[PBEsol] Ti4MoIr3 in I4/mmm, #139: elastic constant C33 = 402.9 GPa, elastic constant C44 = 100.5 GPa, Poisson's ratio (Hill average) = 0.342, longitudinal speed of sound in a polycrystal = 5.334 km/s, transverse speed of sound in a polycrystal = 2.612 km/s, elastic Debye temperature = 357.0 K
[RPA@r2SCAN] zinc-blende ZnSe in F-43m, started as R3m: energy relative to the rocksalt structure = -308.3 meV/atom
[HSE06] Pt5Ni in P4/mmm, #123, ferromagnetic (remark: doubtful: it includes the strain energy of another functional's geometry): formation energy = -0.2 eV per atom
[N12] Ta2Mo4C3 in Cm (remark: doubtful: it includes the strain energy of another functional's geometry): energy relative to the C2/m order with 50% unlike pairs = -4.988 meV/atom
[LDA] B6PBi3Sb2 in P3m1, #156: volume = 18 Å³ per atom
[PBEsol] SiO2 in P6222: energy relative to the I41/amd structure = -10.63 meV/atom
[r2SCAN+D3(BJ)] ScSiTe3 in P-31m, #162: calculated smallest direct gap = 1.200 eV
[DD-RSH-CAM] rhombohedral potassium niobate, biaxially strained by -1.5% in the (11-20) plane: calculated band gap = 4.6 eV